DFT-r2SCAN predicts that BaSrCu<sub>2</sub>Sn<sub>4</sub> in Amm2, #38 has an average Bader volume per Ba atom of 27.2 Å³, an average Bader volume per Sr atom of 20.7 Å³, an average Bader volume per Cu atom of 18.7 Å³ and an average Bader volume per Sn atom of 31.5 Å³.

DFT-r2SCAN predicts that zinc-blende BP in F-43m has an average Bader volume per B atom of 6.5 Å³ and an average Bader volume per P atom of 16.9 Å³.

DFT-r2SCAN predicts that Cu3Si in Pm-3m has an average Bader volume per Cu atom of 11.1 Å³ and an average Bader volume per Si atom of 13.3 Å³.

DFT-r2SCAN predicts that ZrPdAs<sub>2</sub> in P4/nmm, #129 has an average Bader volume per Zr atom of 14.0 Å³, an average Bader volume per Pd atom of 16.1 Å³ and an average Bader volume per As atom of 20.2 Å³.

DFT-r2SCAN gives Hf<sub>3</sub>Ni<sub>12</sub>Zn in P4/mmm, #123 an average Bader volume per Hf atom of 11.9 Å³, an average Bader volume per Ni atom of 12.4 Å³ and an average Bader volume per Zn atom of 10.6 Å³.

DFT-r2SCAN predicts that FrP3O8 in P-3 has an average Bader volume per Fr atom of 41.5 Å³, an average Bader volume per P atom of 2.7 Å³ and an average Bader volume per O atom of 14.5 Å³.

DFT-r2SCAN gives Ti2Zn5Al in Pbam an average Bader volume per Ti atom of 11.2 Å³, an average Bader volume per Zn atom of 16.1 Å³ and an average Bader volume per Al atom of 14.5 Å³.

DFT-r2SCAN predicts that EuPdCd in Pnma, #62 has an average Bader volume per Eu atom of 20.9 Å³, an average Bader volume per Pd atom of 26.1 Å³ and an average Bader volume per Cd atom of 23.1 Å³.

DFT-r2SCAN predicts that Ca2RhPt3Sb4 in P-4m2 has an average Bader volume per Ca atom of 14.9 Å³, an average Bader volume per Rh atom of 21.8 Å³, an average Bader volume per Pt atom of 26.4 Å³ and an average Bader volume per Sb atom of 23.2 Å³.

r2SCAN+rVV10 predicts that RbCd<sub>2</sub>Cl<sub>5</sub> in Cmcm, #63 has an average Bader volume per Rb atom of 26.7 Å³, an average Bader volume per Cd atom of 16.1 Å³ and an average Bader volume per Cl atom of 30.0 Å³.

DFT-r2SCAN gives CaRhSi in P2<sub>1</sub>/c, #14 an average Bader volume per Ca atom of 13.3 Å³, an average Bader volume per Rh atom of 25.0 Å³ and an average Bader volume per Si atom of 19.0 Å³.

r2SCAN+rVV10 gives NaInSn2Br8 in P2/m an average Bader volume per Na atom of 9.6 Å³, an average Bader volume per In atom of 15.4 Å³, an average Bader volume per Sn atom of 23.6 Å³ and an average Bader volume per Br atom of 38.6 Å³.